DFT results

Within PBEsol, 6H-carborundum [P6_3mc] (started as P63mc (form 2)) (remark: doubtful: it includes the strain energy of another functional's geometry) is found to have an energy relative to the R3m phase of -0.23 meV atom⁻¹.